a-SiO2, one Ar atom, at one cell's bottleneck, in a ring of 9 Si and 9 O atoms, centred 2.18 Å from the nearest atom of the undisturbed glass, closest contact Ar to O 2.61 Å
functional: r²SCAN+rVV10
remark: a learned potential made the glass
diffusion jump length λ: 6.1 Å
Δr_max of the glass atoms (initial to final state of the jump): 0.4 Å
single-hop migration barrier from the shallower site (coarser settings): 1.16 eV
diffusion barrier of that individual hop from its more stable site, with coarser settings: 1.46 eV